r²SCAN predicts that Li2GaBS4 (I-4) has a ρ of 2.65 g cm⁻³, a decomposition energy (negative if stable) of 16 meV/atom and a cohesive energy of 4.03 eV/atom.

As measured, FePt2Cu (P4/mmm) has a density of 15.62 g/cm³ (tulameenite, calculated from X-ray cell). r²SCAN predicts that FePt2Cu (P4/mmm) has a ρ of 15.46 g cm⁻³, a decomposition energy (negative if stable) of 22 meV/atom, a cohesive energy of 5.27 eV/atom and a DOS at E_F of 0.29 per eV per atom.

In the lab, NdCrO3 (Pnma) shows a density of 7.088 g/cm³ (perovskite, from unit-cell volume). r2SCAN+U gives NdCrO3 (Pnma) a ρ of 7.02 g cm⁻³ and a decomposition energy (negative if stable) of -118 meV/atom.

r²SCAN predicts that CaAu11Al (C2/m) has a ρ of 15.22 g cm⁻³, a decomposition energy (negative if stable) of 16 meV/atom, a cohesive energy of 3.58 eV/atom and a DOS at E_F of 0.27 per eV per atom.

r²SCAN gives Ag24CdSn7 (Imm2) a ρ of 9.80 g cm⁻³, a decomposition energy (negative if stable) of 16 meV/atom, a cohesive energy of 2.89 eV/atom and a DOS at E_F of 0.27 per eV per atom.

r²SCAN gives Ag8Hg4Ge3VO16 (Cm) a ρ of 7.44 g cm⁻³, a decomposition energy (negative if stable) of 72 meV/atom, a cohesive energy of 3.60 eV/atom and a DOS at E_F of 0.05 per eV per atom.

r²SCAN gives Ni2PtB (Pnma) a ρ of 12.90 g cm⁻³, a decomposition energy (negative if stable) of -11 meV/atom, a cohesive energy of 5.56 eV/atom and a DOS at E_F of 0.54 per eV per atom.

r²SCAN predicts that MnAu8 (I4/mmm) has a ρ of 17.37 g cm⁻³, a decomposition energy (negative if stable) of 11 meV/atom, a cohesive energy of 3.50 eV/atom and a DOS at E_F of 0.33 per eV per atom.

r2SCAN+U predicts that CuCrTeO6 (P42nm) has a ρ of 6.07 g cm⁻³, a decomposition energy (negative if stable) of 48 meV/atom and a DOS at E_F of 0.22 per eV per atom.

Experiment gives AsSe (monoclinic, P21/c) a density of 4.811 g/cm³. r2SCAN+D4 predicts that arsenic monoselenide (AsSe) (Pbcn) has a ρ of 5.16 g cm⁻³ and a decomposition energy (negative if stable) of 18 meV/atom.

GGA-PBEsol predicts that LaRuSi3 (I4mm) has a ρ of 6.08 g cm⁻³, a decomposition energy (negative if stable) of -14 meV/atom and a DOS at E_F of 0.38 per eV per atom.

HSE06 predicts that Ni15RhSi8O32 (P-1) has a ρ of 5.44 g cm⁻³.

optB86b-vdW predicts that ilmenite-type ZnSnO3 (R-3) has a ρ of 6.65 g cm⁻³ and a decomposition energy (negative if stable) of 43 meV/atom.

r²SCAN gives W6Mo (R-3) a ρ of 17.92 g cm⁻³, a decomposition energy (negative if stable) of 4 meV/atom, a cohesive energy of 7.63 eV/atom and a DOS at E_F of 0.40 per eV per atom.

r2SCAN+rVV10 predicts that Tb2AgZn (P4/mmm) has a ρ of 8.98 g cm⁻³, a decomposition energy (negative if stable) of 1 meV/atom and a DOS at E_F of 0.75 per eV per atom.

Measurements on ZnTe (F-43m) find a density of 5.65 g/cm³ and a cohesive energy of 2.28 eV per atom (heats of formation). r²SCAN predicts that zinc telluride (ZnTe) has a ρ of 5.61 g cm⁻³ and a cohesive energy of 2.44 eV/atom.

r²SCAN predicts that Ag5Se3 (C2/m) has a ρ of 7.19 g cm⁻³, a decomposition energy (negative if stable) of 43 meV/atom, a cohesive energy of 2.82 eV/atom and a DOS at E_F of 0.02 per eV per atom.

When MgF2 (P42/mnm) is measured, the density is 3.18 g/cm³ (Irtran 1) and the cohesive energy is 336.82 kcal/mol (single crystal, atomization enthalpy at 298.15 K). r²SCAN predicts that rutile magnesium fluoride (P42/mnm) (spin-restricted) has a ρ of 3.18 g cm⁻³ and a cohesive energy of 4.99 eV/atom.

vdW-DF3-opt2 gives La2AsI2 (P-3m1) a ρ of 5.64 g cm⁻³, a decomposition energy (negative if stable) of -32 meV/atom and a DOS at E_F of 0.38 per eV per atom.

r²SCAN gives Sr2Bi2S5 (P-3m1) a ρ of 5.07 g cm⁻³, a decomposition energy (negative if stable) of 53 meV/atom and a cohesive energy of 3.84 eV/atom.

r²SCAN gives CdAl2GeN4 (Pmn21) a ρ of 5.23 g cm⁻³, a decomposition energy (negative if stable) of 24 meV/atom and a cohesive energy of 4.75 eV/atom.

r2SCAN+rVV10 predicts that LiAgI2 (I-42d) has a ρ of 4.58 g cm⁻³, a decomposition energy (negative if stable) of 13 meV/atom and a cohesive energy of 2.71 eV/atom.

r2SCAN+rVV10 gives LiGeON (Pca21) a ρ of 4.23 g cm⁻³, a decomposition energy (negative if stable) of -12 meV/atom and a cohesive energy of 4.69 eV/atom.

rev-vdW-DF2 predicts that Lu2Se2S (Immm) has a ρ of 7.03 g cm⁻³ and a decomposition energy (negative if stable) of 29 meV/atom.

r²SCAN predicts that AgMg2AlSe4 (I-42m) has a ρ of 4.07 g cm⁻³, a decomposition energy (negative if stable) of -1 meV/atom and a cohesive energy of 3.61 eV/atom.

r2SCAN+U predicts that Sr16Mn7RuMo8O48 (P-1) has a ρ of 5.57 g cm⁻³ and a decomposition energy (negative if stable) of 10 meV/atom.

r²SCAN gives Fe2CuGe2 (Pmma) a ρ of 7.89 g cm⁻³, a decomposition energy (negative if stable) of 49 meV/atom, a cohesive energy of 4.18 eV/atom and a DOS at E_F of 0.27 per eV per atom.

r2SCAN+rVV10 gives CuMg2GaS4 (I-42m) a ρ of 3.16 g cm⁻³, a decomposition energy (negative if stable) of 53 meV/atom and a cohesive energy of 4.03 eV/atom.

r²SCAN predicts that Li2TiN2 (P-3m1) has a ρ of 3.41 g cm⁻³, a decomposition energy (negative if stable) of 23 meV/atom and a cohesive energy of 4.71 eV/atom.

r²SCAN gives PdSbAs (P213) a ρ of 8.13 g cm⁻³, a decomposition energy (negative if stable) of 11 meV/atom, a cohesive energy of 3.51 eV/atom and a DOS at E_F of 0.25 per eV per atom.

r²SCAN predicts that Sc2Mg2Ni (I4/mmm) has a ρ of 3.26 g cm⁻³, a decomposition energy (negative if stable) of -2 meV/atom, a cohesive energy of 3.45 eV/atom and a DOS at E_F of 0.46 per eV per atom.

r²SCAN predicts that TaMnAl (Cmcm) has a ρ of 9.73 g cm⁻³, a decomposition energy (negative if stable) of -26 meV/atom, a cohesive energy of 5.24 eV/atom and a DOS at E_F of 0.59 per eV per atom.